We ran HSE06 on O on N's site next to a vacancy of B in BN [F-43m] (charge 0, spin 1, about C3v symmetry, nucleus: B with 4 N at 1.51 to 1.58 Å, 1.51 Å from the atom with the most spin, mean of 3 alike) (remark: in a test radical the isotropic part was over 25% off the all-electron value) and found that its smallest-magnitude principal value of the ¹¹B hyperfine tensor is -6.14 MHz, its principal ¹¹B hyperfine coupling constant with the second-largest absolute value is -9.17 MHz, its largest-magnitude principal value of the ¹¹B hyperfine tensor is -9.92 MHz and its core spin-polarisation contribution to the ¹¹B Fermi contact term is 0.91 MHz.